DFT results

Calculations on an ordered monolayer of the carboxylic acid C5H10O2 (R-COOH → RCOO* + H*, R = butyl, H* on a surface anion) on uncoated MgO(100) substrate (molecules packed at 3.25 per nm², 2 to a cell) with rev-vdW-DF2 yield a total number of gauche linkages in the tails of 0 per cell, an average number of bonds to the surface of 2 per molecule and a mean bonding distance between oxygen in the molecule and magnesium in the surface of 2.11 angstrom.